| formula | system | theory | remark | result |
|---|---|---|---|---|
| N substituting for O, with F added, near the a-Al2O3/a-InGaZnO4 interface | distance from interface 1 into the amorphous InGaZnO4: 0.2 Å | HSE06 | one site in one model; includes a wider rearrangement of the stack; not checked against measurements | binding energy (positive if bound) relative to a free F atom (charge +2 before and after) 3.39 eV; binding energy (positive if bound) relative to a free F atom (charge +1 before and after) 3.65 eV |
| an O vacancy with added F near the interface of amorphous SiO2 on amorphous InGaZnO4 (model 2) | 0.5 Å into the amorphous InGaZnO4 from interface 2 | HISS | one site in one model; the defect moves or rebonds away from this site; a lower structure may be missing; not checked against measurements | binding energy (positive if bound) relative to a free F atom (Fermi level at the VBM of amorphous InGaZnO4) 1.89 eV; binding energy (positive if bound) relative to a free F atom (Fermi level at mid-gap of amorphous InGaZnO4) 3.66 eV; binding energy (positive if bound) relative to a free F atom (Fermi level at the CBM of amorphous InGaZnO4) 5.44 eV |